Simulation summary

C on O's site with added H near the interface of amorphous HfO2 on amorphous InGa3Zn2O8, 6.8 Å into the amorphous InGa3Zn2O8 from interface 2 by hybrid DFT (HSE06) (remark: one site in one model; one charge is only metastable; the glass itself may hold the carrier; includes a wider rearrangement of the stack; this method missed its lab check) => (+1/0) charge transition level above the VBM of amorphous InGa3Zn2O8 3.46 eV
N substituting for O near the a-Al2O3/a-InGa3Zn2O8 interface, 0.2 Å deep in the a-InGa3Zn2O8 layer measured from interface 1, bonded to 1 Al, 1 Ga and 1 Zn by HISS (remark: one site in one model; a metastable level in HSE06; the glass itself may hold the carrier; includes a wider rearrangement of the stack; not converged with the cell's size; the same calculation in HSE06 missed its lab check) => (+2/+1) charge transition level above the VBM of amorphous InGa3Zn2O8 3.01 eV